- BaNbAs [P4/nmm]: r2SCAN+rVV10 colour parameter L* 67, CIELAB a* -1, b* -6, CIELAB chroma 6
- FePdSi [P4/nmm, no. 129]: r²SCAN colour parameter L* 74, CIELAB a* 6, b* 0.00, CIELAB chroma 6
- La3Zn2Ga9 [Immm, no. 71]: r²SCAN colour parameter L* 83, CIELAB a* 0.00, b* 0.00, CIELAB chroma 0.00
- Sr2Zn7 [R-3m, no. 166]: r²SCAN colour parameter L* 84, CIELAB a* 3, b* -1, CIELAB chroma 3
- Cr2MnFeN [P4/mmm, no. 123]: r²SCAN colour parameter L* 77, CIELAB a* -3, b* 2, CIELAB chroma 3
- Hf2PtAs [P21/m]: r²SCAN colour parameter L* 71, CIELAB a* 0.00, b* -2, CIELAB chroma 2
- YGeSb [Cmcm]: r²SCAN colour parameter L* 76, CIELAB a* 1, b* 0.00, CIELAB chroma 1
- Rb2Tl2Te3 [C2/m]: r2SCAN+rVV10 colour parameter L* 67, CIELAB a* 7, b* 25, CIELAB chroma 26
- La3Au4Si4 [Immm, no. 71]: r²SCAN colour parameter L* 74, CIELAB a* 0.00, b* 3, CIELAB chroma 3
- Ti [Cmcm, no. 63]: r²SCAN colour parameter L* 80, CIELAB a* 2, b* 1, CIELAB chroma 2
- Y5Ru4Zn [P4/mmm, no. 123]: r²SCAN colour parameter L* 73, CIELAB a* 1, b* 9, CIELAB chroma 9
- BaAl3Ge [I4mm, no. 107]: r²SCAN colour parameter L* 81, CIELAB a* 0.00, b* -2, CIELAB chroma 2
- Zr4TiRu5 [P4/mmm, no. 123]: r²SCAN colour parameter L* 78, CIELAB a* 1, b* 0.00, CIELAB chroma 1
- CmAs [Fm-3m]: r2SCAN+rVV10 colour parameter L* 66, CIELAB a* 0.00, b* 2, CIELAB chroma 2
- V2RuB2 [Cmmm, no. 65]: r²SCAN colour parameter L* 80, CIELAB a* 1, b* 0.00, CIELAB chroma 1
- Y2Zn5Ga3 [Ibam, no. 72]: r²SCAN colour parameter L* 78, CIELAB a* -1, b* -1, CIELAB chroma 1
- Ca2IrSn2 [C2/m, no. 12]: r²SCAN colour parameter L* 71, CIELAB a* 2, b* -3, CIELAB chroma 4
- Y3Mg2Rh3Zn [Amm2, no. 38]: r²SCAN colour parameter L* 79, CIELAB a* -1, b* -2, CIELAB chroma 2
- CaIr2Si2 [I4/mmm, no. 139]: r²SCAN colour parameter L* 73, CIELAB a* -2, b* 7, CIELAB chroma 7
- Pt2Ag3Zn4 [C2/m, no. 12]: r²SCAN colour parameter L* 90, CIELAB a* -4, b* 22, CIELAB chroma 23
- Ta2CTe2 [R-3m, no. 166]: r2SCAN+rVV10 colour parameter L* 67, CIELAB a* 9, b* -10, CIELAB chroma 13
- TaV4W [F-43m, no. 216]: r²SCAN colour parameter L* 84, CIELAB a* -2, b* 2, CIELAB chroma 3
- BaSc2As2O [P4/mmm]: r²SCAN colour parameter L* 61, CIELAB a* 3, b* -7, CIELAB chroma 7
- Zr3Pt3ZnAl2 [Amm2, no. 38]: r²SCAN colour parameter L* 80, CIELAB a* 0.00, b* 6, CIELAB chroma 6
- PtInTe [Pca21, no. 29]: r²SCAN colour parameter L* 75, CIELAB a* -4, b* -1, CIELAB chroma 4
- BaPdGe3 [I4mm, no. 107]: r²SCAN colour parameter L* 76, CIELAB a* 1, b* -3, CIELAB chroma 3
- Sc2Ni3Si [R-3m]: r²SCAN colour parameter L* 77, CIELAB a* -1, b* 7, CIELAB chroma 7
- Mg8RuGa2 [C2/m, no. 12]: r²SCAN colour parameter L* 84, CIELAB a* -1, b* -3, CIELAB chroma 3
- AuIn3Sn2S8 [R3m, no. 160]: r²SCAN colour parameter L* 59, CIELAB a* 4, b* -3, CIELAB chroma 6
- Sc6Al2N [Fm-3m]: r²SCAN colour parameter L* 74, CIELAB a* 6, b* -4, CIELAB chroma 7
- LaPdGe2 [Immm, no. 71]: r²SCAN colour parameter L* 75, CIELAB a* 1, b* 1, CIELAB chroma 2
- Sc3MgC [P63/mmc, no. 194]: r²SCAN colour parameter L* 73, CIELAB a* 0.00, b* 8, CIELAB chroma 8